DFT results

trigonal InGa₅P₅Sb (P3m1) | optB88-vdW (remark: doubtful: the gap is so narrow that the bands may be crossed or inverted) | calculated band gap E_g: 0.02 eV
tetragonal CoTiNi₂N (P4/mmm) | PBEsol+SOC (remark: doubtful) | calculated band gap E_g: 0.00 eV
NaCd2InSe3S (Cm), on the lattice of NaCd2GaSe3S | mTASK | calculated band gap E_g: 2.86 eV
orthorhombic Pd₄SiGe (Imma) | HISS | calculated band gap E_g: 0.00 eV